{"compound": "AgLiIn2Se4", "space_group": "#82", "method": "PET-OMat-S (machine-learned potential)", "remark": "without LO-TO splitting", "top zone-centre optical mode [cm^-1]": 307}
{"compound": "TiZrSnSe6", "space_group": "R3", "system": "on the lattice of HfZrSnSe6", "method": "rVV10", "minimum optical phonon frequency ω_min at the Γ point (imaginary modes negative) [cm^-1]": 29.57}